Within PBEsol, a neutral Si vacancy in B20 CoSi (P213) (32-atom cell) (remark: doubtful: the moment doesn't fit the electron count, so bands are partly filled on this k-mesh) is found to have a net spin moment of the cell of 3.433 μB and a largest spin moment on one atom of 0.335 μB.
A neutral gallium self-interstitial in ordered Ga<sub>0.5</sub>Al<sub>0.5</sub>N (P3m1) (32-atom supercell) was studied in PBEsol (remark: doubtful: the moment doesn't fit the electron count, so bands are partly filled on this k-mesh), where its net spin moment of the cell equals 0.826 μB and its largest spin moment on one atom equals 0.143 μB.